| compound | space group | system | method | remark | result |
|---|---|---|---|---|---|
| step in which adsorbed CH3CC and adsorbed O react to give adsorbed CH2CC and adsorbed OH on Co(0001) | - | - | harmonic transition-state theory on RPBE//rev-vdW-DF2 | - | log10 of the forward rate constant in s⁻¹ (200 °C, per site at unit coverages) -1.0; log10 of the forward rate constant in s⁻¹ (300 °C, per site at unit coverages) 1.4; log10 of the forward rate constant in s⁻¹ (400 °C, per site at unit coverages) 3.2; log10 of the backward rate constant in s⁻¹ (300 °C, per site at unit coverages) 7.2 |
| the aqueous cleavage of the Si-Si bond of SiF-Si under the dimer of a nine-atom cage cut from Si(100) and capped with H (a cluster model of silicon) by HF | - | 3 further explicit waters, etchant at 1 mol/L, associative path | ωB97M-V/SMD//B3LYP-D4 | this method missed its lab check; the change with temperature is unreliable | Gibbs energy barrier at 80 °C (largest rise from the reactants or any minimum reached first) 91.2 kJ/mol; log10 of the Eyring rate per bond in s⁻¹ (80 °C, 1 mol/L of etchant) -0.6 |
| one added water molecule (whole or as two hydroxyls) in amorphous In-Ga oxide (In:Ga = 3:1) | - | at a site beside a void where it rests at charge 0 as two hydroxyls, with O bonded to In at 2.15 Å, In at 2.24 Å, In at 2.39 Å, and O bonded to In at 2.24 Å, In at 2.27 Å | HSE06 (relaxed in HSE06) | a learned potential made the glass; not checked against measurements, and a related check on crystals missed; one site in one model | energy as two hydroxyls less that as the whole molecule -0.29 eV |
| cubic indium oxide | - | interstitial O, charge +1, spin 1/2, about C1 symmetry, nucleus: O with 1 O at 1.32 Å and 2 In at 2.18 to 2.32 Å, part of the defect and with the most spin | r2SCAN on HSE06 geometries | in a test radical the isotropic part was over 25% off the all-electron value | isotropic ¹⁷O hyperfine coupling a -71.0 MHz; axial ¹⁷O hyperfine coupling b (A∥ = a + 2b) -90.9 MHz |
| hydrogen-passivated Si(100)-2×1 surface with one hydrogen atom on each dimer atom | - | etch step (*Si)2SiH2 → the surface without it + SiH2(g) (SiH2 leaving; once the site has reacted with 1 H2), 1.18 nm² surface cell | rev-vdW-DF2//r2SCAN+rVV10 | r2SCAN+rVV10 missed its lab check on desorption | reaction energy (to the separated products) 4.41 eV |
| 4H-SiC | P63mc | B on C's site next to F on C's site, 4H polytype, charge +1, spin 1/2, on the quasi-cubic site of C and the quasi-cubic site of C, about C1 symmetry, nucleus: F with 2 Si at 1.84 to 1.86 Å, part of the defect, 2.54 Å from the atom with the most spin | r2SCAN on HSE06 geometries | this charge is never the stable one | net spin on the atom (in its Voronoi cell) 0.113 electrons |
| isolated Ne atom on unsupported monolayer MoS2 (1H phase) with one upper-surface S vacancy | - | - | r2SCAN+rVV10 | r2SCAN+rVV10 missed its lab check on the few such cases measured | energy relative to the free gas (at the transition state for passing through) 8.12 eV; adsorption energy (in its physisorption well on the upper side, negative if bound) -0.087 eV; barrier to pass through the sheet from its physisorption well on the upper side 8.21 eV |
| HfO2 on gallium-terminated (001) GaAs | - | As atom (bonded to 4 Ga at 2.45 to 2.46 Å; 7.6 Å into the GaAs from the interface) in a stack | HSE06 ΔSCF | atoms' shifts narrowly missed their lab check; one small model of the interface | core-level As 3d binding-energy shift (relative to the mean line inside the GaAs) 0.00 eV |
| bare TiN(100) | - | Si atom (in C4H12NSi; bonded to N and 2 C, and to Ti of the surface) of the adsorbed product of the step SiMe2(NMe2)2 → SiMe2(NMe2)* + NMe2*, coverage 0.86 per nm² | PBEsol ΔSCF on r2SCAN+rVV10 geometries | not checked against measurements; the product may have lower forms; the hole is probably overscreened in this small cell | core-level Si 2p3/2 binding-energy shift (relative to Si bonded to 2 N and 2 C in gaseous SiMe2(NMe2)2, after adding the adsorbate-free surface's work function) -2.94 eV |
| zinc blende AlN with Be on 2.08% of the cation sites and O on 2.08% of the anion sites | - | stress-free, one quasi-random Al47BeN47O cell | r2SCAN+rVV10 | - | volume per cation site 20.70 Å³ |
| InGaZnO4 (IGZO) | P2/m, No. 10 | vacancy–Al defect pair (V_{O}–Al_{Ga}), Ga and Zn ordered in rows, charge +2, C1 symmetry, atom: the defect's Al, with 4 O as neighbours | r²SCAN | the structure may be metastable in r2SCAN | single-atom (Einstein) wavenumber (stiffest axis, with all other atoms held) 567 cm-1; single-atom (Einstein) wavenumber (middle axis, with all other atoms held) 548 cm-1; single-atom (Einstein) wavenumber (softest axis, with all other atoms held) 471 cm-1 |
| the gas-phase dissociation CrCl3⁺ → CrCl2⁺ + Cl | - | - | ωB97M-V//ωB97X-D3(BJ) | not checked against measurements; unsure, as CCSD(T) disagrees | dissociation energy at 0 K 2.19 eV |
| reaction [Fe(OH)2(H2O)4]⁺(aq) ⇌ [Fe(OH)3(H2O)3](aq) + H⁺(aq) | - | - | r2SCAN-D4/SMD//B3LYP-D4 with 12 explicit outer waters | the same calculation in ωB97M-V/SMD missed its lab check; the method's mean absolute error on like measurements is 2.6 log units | pKa at 25 °C 5.3 |
| Si0.5Ge0.5(100)-(2×1), with one F on each dimer atom | - | etch step (*Si)2(*SiF)GeF + HF(g) → (*Si)(*SiF)GeF2 + *SiH (HF breaking the Ge-Si back bond), at a site where one Ge atom starts bonded to F at 1.74, Si at 2.40, Si at 2.41, Si at 2.46 Å, 1.22 nm² cell | RPBE//r2SCAN+rVV10 | not checked against measurements; one random arrangement of the alloy | adsorption energy before reaction (negative if bound) -0.11 eV; reaction energy (from the separated reactants to the product) 0.45 eV |
| GaN (gallium nitride) | - | P replacing Ga, in the q = +2 charge state | GGA-PBEsol | - | distance from P to N (the 4 nearest N) 1.70 Å; stretching force constant between P and N (the 4 nearest N) 12.2 eV/Å² |
| gaseous Te(SH) | - | name: (sulfanyl)tellurium | B2GP-PLYP-D3(BJ)//ωB97X-D3(BJ) | not checked against measurements | vertical ionization energy 8.47 eV; vertical electron affinity 1.80 eV; adiabatic electron affinity 1.96 eV; anion vertical detachment energy 1.97 eV |
| the reaction cyclo[C(CH2CH3)(SiCl)CHCHCHCH]* → (EtCp)* + SiCl* on Si-terminated CoSi2(111) | - | - | RPBE//rev-vdW-DF2 | - | activation barrier from the adsorbed reactant 0.66 eV |
| the aqueous half-reaction [Co(NO3)(H2O)5]²⁺ + e⁻ ⇌ [Co(NO3)(H2O)5]⁺ | - | ligand, in any protonation state: nitrate | r2SCAN-D4/SMD//B3LYP-D4 with no outer waters and a literature proton hydration energy | the same calculation in ωB97M-V/SMD missed its lab check; the method's mean absolute error on like measurements is 0.26 V | standard reduction potential vs SHE 1.75 V |
| gaseous RhFCl2 | - | name: dichlorofluororhodium | ωB97X-D3(BJ) | - | Rh-F distance 1.832 Å; shortest Rh-Cl distance (center to ligand) 2.162 Å; longest Rh-Cl distance (center to ligand) 2.176 Å; Cl-Rh-Cl angle 99 degrees; smallest Cl-Rh-F angle 102 degrees; largest Cl-Rh-F angle 159 degrees |
| HF-induced Ge–H bond rupture in GeH3-H in aqueous media | - | direct mechanism with no adduct intermediate, 3 additional explicit waters, etchant concentration 1 mol/L | r2SCAN-D4/SMD//B3LYP-D4 | this method missed its lab check; ωB97M-V's barriers for Ge and SiGe are far above those from measured etch rates | Gibbs energy barrier at 25 °C (largest rise from the reactants or any minimum reached first) 125.4 kJ/mol; log10 of the Eyring rate per bond in s⁻¹ (25 °C, 1 mol/L of etchant) -9.2 |
| adlayer of NiCp on Ni-terminated δ-Ni2Si(100) (axes b < a < c) | - | surface cell area 1.05 nm² | optB88-vdW//rev-vdW-DF2 | not checked against measurements; lies above a mixture of thinner and denser layers in rev-vdW-DF2 | mean formation energy per adsorbate (2.9 per nm², against Ni(s), CH4(g) and H2(g)) 4.82 eV |
| (001)-oriented SrTiO3/BaTiO3 perovskite superlattice | - | 1 and 1 cation planes in turn, stress-free, space group Cm | r2SCAN+rVV10 | not checked against measurements | largest displacement of O from its ideal site 0.07 Å |
| gaseous GeCl3I | - | name: trichloroiodogermane | ωB97M-V//ωB97X-D3(BJ) | - | vertical ionization energy 10.25 eV |
| amorphous indium zinc oxide (5:1 In:Zn) with one O replaced by F | - | E_F − E_CBM = 0, vs. ½F2 and ½O2 | r²SCAN | a learned potential made the glass; not checked against measurements; some sites trap no further electrons | standard deviation over sites of the formation energy (charge +1) 0.22 eV |
| the gas-phase reaction Ta(NtBu)(NEtMe)3 → Ta(NtBu)(NEtMe)2 + NEtMe | - | - | a collision-limit estimate on PBE0-D3(BJ) | not checked against measurements | log10 of an upper bound on the high-pressure rate constant in s⁻¹ (200 °C) -19.7; log10 of an upper bound on the high-pressure rate constant in s⁻¹ (300 °C) -12.6; log10 of an upper bound on the high-pressure rate constant in s⁻¹ (400 °C) -7.6 |
| a vacancy of Se in free-standing monolayer InSe | - | - | rev-vdW-DF2 | - | most stable charge with Fermi level in mid gap 0.00 e |
| reaction Ni(tmeda)Cl2* → NiCl2* + tmeda* on Al/Ni-terminated NiAl(110) | - | tmeda: tetramethylethylenediamine | harmonic transition-state theory on r2SCAN+rVV10//rev-vdW-DF2 | the same calculation in rev-vdW-DF2 missed its lab check on barriers; may be bound too weakly, as this method favours another spin; the path may rise further; only an estimate, as no saddle converged | log10 of the forward rate constant in s⁻¹ (200 °C) 8.6; log10 of the forward rate constant in s⁻¹ (300 °C) 9.4; log10 of the forward rate constant in s⁻¹ (400 °C) 10.0; log10 of the backward rate constant in s⁻¹ (300 °C, per site at unit coverages) 5.9; log10 of the reaction probability per collision from the gas (300 °C) 0.0 |
| O_i defect in amorphous In-Zn oxide, cation ratio In:Zn = 1:2 | - | - | HSE06 (relaxed in HSE06) | a learned potential made the glass; not checked against measurements, and a related check on crystals missed | standard deviation over sites of the transition level (0/-2) 0.25 eV; standard deviation over sites of the transition level (0/-1) 0.33 eV; standard deviation over sites of the transition level (-1/-2) 0.34 eV; standard deviation over sites of the transition level above valence band (0/-2) 0.23 eV; standard deviation over sites of the transition level above valence band (0/-1) 0.31 eV; standard deviation over sites of the transition level above valence band (-1/-2) 0.33 eV |
| wurtzite GaN doped with 4.17% B on the cation sites | - | (0001) film, biaxial strain ε = +3%, one quasi-random cation arrangement in a Ga46B2N48 cell | DFT-LDA | not checked against measurements | electromechanical coupling kt² 3.6 % |
| potassium interstitial in amorphous SiBCN with 8% hydrogen | - | charge: +1, configurational average over supercells | r²SCAN | the glass is a bond-switching model | Bader charge of K (at the transition state of migration) 0.83 e; net spin moment (at the transition state of migration) 0 μB; distance from K to its nearest atom (at the transition state of migration) 2.45 Å; strain energy of the glass (at the transition state of migration) -0.18 eV |
| hydroxylated monoclinic ZrO2(-111) facet bearing 4.5 bridging OH groups per square nanometer | - | reaction BuSH → SBu* + H* (by S-H scission; BuSH = butanethiol), supercell area 1.33 nm², p_gas = 10 Pa | transition-state theory on rev-vdW-DF2//r2SCAN+rVV10 | this method missed its lab check on sticking probabilities; includes a rearrangement of the surface | log10 of the rate constant of the reaction from the adsorbed state in s⁻¹ (250 °C) 11.6 |
| gas-phase reaction Ir(thd)(C2H4)2 + H2 → IrH(C2H4)2 + Hthd | - | thd: 2,2,6,6-tetramethyl-3,5-heptanedionato | ωB97M(2)//PBE0-D3(BJ) | not checked against measurements; the saddle lies below the separated products; oxidative addition wasn't searched | activation enthalpy at 298 K (one step, from separated reactants) 129.4 kJ/mol |